tetragonal strontium hafnate(100) slab, 5.8 Å film
functional: PBEsol
remark: doubtful: it includes the strain energy of another functional's geometry
surface energy σ: 1.2 J m⁻²